Computed values

GGA-PBE predicts that a neutral O vacancy (site 2 of 3) in In2Si2O7 (C2/m) (33-atom cell) has an average outward movement of the atoms coordinating the defect site of -0.336 angstrom and a maximum change in position of a host atom of 0.337 angstrom.
GGA-PBEsol gives the point defect V$_\text{Zn}^{0}$ (site 4 of 4) in trigonal MgZn$_2$O$_3$ (No. 156) (calculated in a cell of 36 atoms) an average outward movement of the atoms coordinating the defect site of 0.261 angstrom and a maximum change in position of a host atom of 0.299 angstrom.
GGA-PBE gives the point defect B$_\text{C}^{0}$ in rhombohedral B$_2$CSe (No. 160) (calculated in a cell of 28 atoms) an average outward movement of the atoms coordinating the defect site of 0.027 angstrom and a maximum change in position of a host atom of 0.096 angstrom.
PBE+D3(BJ) gives a neutral Mn vacancy in MnCl2 (Ccce) (24-atom cell) an average outward movement of the atoms coordinating the defect site of 0.191 angstrom and a maximum change in position of a host atom of 0.360 angstrom.
GGA-PBEsol predicts that the point defect V$_\text{Si}^{0}$ (next to 4 Ge) in tetragonal GeSi$_2$ (No. 119) (calculated in a cell of 30 atoms) has an average outward movement of the atoms coordinating the defect site of -0.349 angstrom and a maximum change in position of a host atom of 0.382 angstrom.
GGA-PBEsol gives the point defect V$_\text{Te}^{0}$ (next to 2 Pd and 1 Pt) in monoclinic PtPdTe$_4$ (No. 10) (calculated in a cell of 24 atoms) an average outward movement of the atoms coordinating the defect site of 0.059 angstrom and a maximum change in position of a host atom of 0.132 angstrom.
r²SCAN predicts that a neutral Sn-on-Ge antisite in Sn2GeSiO8 (P2) (48-atom cell) has an average outward movement of the atoms coordinating the defect site of 0.117 angstrom and a maximum change in position of a host atom of 0.154 angstrom.
GGA-PBE predicts that the point defect V$_\text{Si}^{0}$ in tetragonal ordered Sn$_{0.75}$Si$_{0.25}$ (No. 115) (calculated in a cell of 32 atoms) has an average outward movement of the atoms coordinating the defect site of -0.399 angstrom and a maximum change in position of a host atom of 0.458 angstrom.